Calculated properties

With DFT (LDA), we obtain for the (1 0 0) facet of orthorhombic BiAlNi2 (Pmn2_1) (3.9 Å slab) a density of states within about 0.2 eV of the Fermi level of 0.732 states/eV per atom.
With DFT (LDA), we obtain for a 2D slab of Al3BN4 an electron affinity of 2.62 eV.